Crystal, Symmetry, Method, Remark, "Energy of mixing ΔE_mix (reference states: As2S2Te and As2S2Se, both in space group I41md) [meV per atom]"
As4S4SeTe, Imm2, LDA, doubtful: it includes the strain energy of another functional's geometry, 3.628